First-principles data

[DFT (PBEsol)] Ti₂ZrHf₂N₅ (Imm2), biaxially strained by +2% in the (001) plane: a-axis lattice constant = 3.172 Å, unit-cell parameter b = 4.504 Å, cell parameter along the c axis = 15.36 Å, mass density = 9.294 g cm⁻³, average nearest-neighbour interatomic distance = 2.181 Å, smallest first-neighbour distance of hafnium = 2.190 Å
[DFT (PBE)] OII-hafnium oxide, biaxially strained by -2% in the (010) plane: a-axis lattice constant = 5.442 Å, unit-cell parameter b = 3.392 Å, cell parameter along the c axis = 6.374 Å, mass density = 11.88 g cm⁻³, average nearest-neighbour interatomic distance = 2.112 Å, smallest first-neighbour distance of hafnium = 2.112 Å [experiment: unstrained HfO2 (tetragonal, P42/nmc): density 10.01 g/cm³ (high-temperature phase)]
[DFT (PBEsol)] CsGeClI₂ (P4/mmm): a-axis lattice constant = 5.920 Å, cell parameter along the c axis = 5.176 Å, mass density = 4.529 g cm⁻³, average nearest-neighbour interatomic distance = 3.006 Å
[DFT (PBE)] Pd3Au2CuSn6 (P-3m1): a-axis lattice constant = 4.191 Å, cell parameter along the c axis = 16.86 Å, mass density = 9.636 g cm⁻³, average nearest-neighbour interatomic distance = 2.756 Å
[DFT (PBEsol)] AlGaInAs₃ (Imm2): a-axis lattice constant = 4.104 Å, unit-cell parameter b = 4.111 Å, cell parameter along the c axis = 17.44 Å, mass density = 4.926 g cm⁻³, average nearest-neighbour interatomic distance = 2.492 Å
[DFT (PBEsol)] Ge₅Si₃ (P3m1), uniaxial strain ε = -3.6% along [0001]: a-axis lattice constant = 3.971 Å, cell parameter along the c axis = 12.47 Å, mass density = 4.363 g cm⁻³, average nearest-neighbour interatomic distance = 2.377 Å, smallest first-neighbour distance of germanium = 2.352 Å, first-shell Ge bond distance (max.) = 2.428 Å
[DFT (PBEsol)] Mo2SeS3, sheet, +2.4% uniaxial strain along a shortest lattice vector: a-axis lattice constant = 3.247 Å, unit-cell parameter b = 5.457 Å, average nearest-neighbour interatomic distance = 2.404 Å, distance between the outermost atomic planes = 3.252 Å, smallest first-neighbour distance of molybdenum = 2.377 Å, first-shell Mo bond distance (max.) = 2.526 Å
[DFT (PBEsol)] InAlSc₂N₄ (Pmm2), biaxially strained by -2.4% in the (001) plane: a-axis lattice constant = 3.063 Å, unit-cell parameter b = 4.365 Å, cell parameter along the c axis = 6.313 Å, mass density = 5.662 g cm⁻³, average nearest-neighbour interatomic distance = 2.143 Å, smallest first-neighbour distance of nitrogen = 2.100 Å